DFT results

## Sn20Te9S30Cl20 (space group P1), no spin
r²SCAN+rVV10 results
E$_{form}$: -0.6 eV/atom

## orthorhombic Cd$_3$Ga$_2$As$_2$Se$_2$S (space group Pmn2$_1$)
r2SCAN results
E$_{form}$: -0.6 eV/atom